[DFT (PBEsol)] Ag1 Ni1 V6 (No. 200): enthalpy of formation = 0.06 eV/atom